Computed values

Formula	System	Theory	Remark	Result
an O vacancy in a stack of monoclinic HfO2(010) between TiN(001) electrodes with 7.5 more O per nm²	9.2 Å from the electrode's outer plane at interface 2, in the monoclinic HfO2, at a site bonded to 3 Hf, 9.4×10¹³ per cm²	HSE06 hybrid DFT	one site in one model; not checked against measurements	E<sub>f</sub>(E<sub>F</sub>,electrode) relative to molecular O<sub>2</sub> 6.00 eV; electrode scavenging energy for this O, substituting an interior N that is pushed to or towards the interface, negative if favorable 5.42 eV; energy to transfer this site's O onto an already vacant N site of the electrode (negative if energetically favourable) 1.25 eV; O transfer energy from this site to the nearer interface (negative = favourable) 3.73 eV
F on O's site in a stack of monoclinic ZrO2(010) between TiN(001) electrodes with 5.5 more O per nm²	2.0 Å from the electrode's outer plane at interface 1, at a site bonded to 1 Ti + 2 Zr, 9.2×10¹³ per cm²	HSE06 hybrid DFT	one site in one model; not checked against measurements	formation energy with the electron reservoir at the electrode Fermi level and F<sub>2</sub> and O<sub>2</sub> molecules as the atomic reservoirs -0.80 eV
Si on Hf's site in a stack of monoclinic HfO<sub>2</sub>(001) between TaN(001) electrodes	2.5 Å from the electrode's outer plane at interface 1, at a site bonded to 1 N + 6 O, 7.5×10¹³ per cm²	r2SCAN meta-GGA	one site in one model; includes a wider rearrangement of the stack; not checked against measurements	formation energy with the Fermi level aligned to that of the electrode, using Si and hcp Hf as reference states 3.62 eV
vacancy on an O site in a stack of m-HfO<sub>2</sub>(010) with Mo(110) electrodes on both sides	4.4 Å from the electrode's outer plane at interface 1, in the monoclinic HfO2, at a site bonded to 3 Hf, 9.4×10¹³ per cm²	LAK	one site in one model; includes a wider rearrangement of the stack; not checked against measurements	E<sub>f</sub>(E<sub>F</sub>,electrode) relative to molecular O<sub>2</sub> 6.46 eV; energy change on transferring O from this site to an interstitial site within the gate metal (negative if favorable) 5.84 eV; O transfer energy from this site to the nearer interface (negative = favourable) 1.82 eV
oxygen vacancy in an orthorhombic Hf<sub>0.5</sub>Zr<sub>0.5</sub>O<sub>2</sub> capacitor with TiN(111) electrodes and 5.6 additional oxygen atoms per nm²	1.3 Å from the electrode's outer plane at interface 2, at a site bonded to 3 Ti + 1 Zr, 6.3×10¹³ per cm²	HSE06 hybrid DFT	one site in one model; run without spin; not checked against measurements	E<sub>f</sub>(E<sub>F</sub>,electrode) relative to molecular O<sub>2</sub> 5.44 eV; energy change on transferring O from this site to an interstitial site within the gate metal (negative if favorable) 6.52 eV; energy to transfer this site's O onto an already vacant N site of the electrode (negative if energetically favourable) 0.99 eV; O transfer energy from this site to the nearer interface (negative = favourable) 1.59 eV
Cl at O's lattice site in an m-HfO<sub>2</sub>(010) stack between W(110) electrodes	1.9 Å from the electrode's outer plane at interface 1, at a site bonded to 1 Hf + 2 W, 9.4×10¹³ per cm²	r2SCAN meta-GGA	one site in one model; includes another atom's leaving its site; not checked against measurements	formation energy with the electron reservoir at the electrode Fermi level and Cl<sub>2</sub> and O<sub>2</sub> molecules as the atomic reservoirs 2.49 eV
Cl on O's site in a stack of monoclinic HfO<sub>2</sub>(001) between Ti<sub>3</sub>AlC(001) electrodes	2.2 Å from the electrode's outer plane at interface 1, at a site bonded to 2 Hf + 1 Ti, 7.5×10¹³ per cm²	HSE06 hybrid DFT	one site in one model; the defect moves or rebonds away from this site; run without spin; not checked against measurements	formation energy with the electron reservoir at the electrode Fermi level and Cl<sub>2</sub> and O<sub>2</sub> molecules as the atomic reservoirs 4.22 eV
Mg on Al's site in a stack of amorphous Al2O3 between Mo(110) electrodes with 6.2 more O per nm²	2.5 Å from the electrode's outer plane at interface 1, at a site bonded to 5 O, 8.9×10¹³ per cm²	r2SCAN meta-GGA	one site in one model; not checked against measurements	formation energy at the electrode's Fermi level (against hcp Mg and fcc Al) 0.44 eV